Computed values

According to RPBE ΔSCF on r²SCAN+rVV10 geometries, a surface Ta atom (bonded to 10 Ta, and to Cl of the adsorbate; level with the adsorbate-free surface's top heavy atom; one of 4 alike) beside the adsorbed product of the step BCl3 → BCl2* + Cl* on clean Ta(110) (coverage 0.81 × 10¹⁴ cm⁻²) (remark: its lab check passed, but had no case like this; the product may have lower forms) has a Ta 4f7/2 BE (vs. EF, one-point calibration to experiment) of 22.00 eV and a XPS chemical shift of Ta 4f7/2 from the substrate component of 0.43 eV.